double perovskite Cs<sub>2</sub>LiLuCl<sub>6</sub> was studied in DFT-r2SCAN, where its optical permittivity ε<sub>opt</sub> equals 2.89.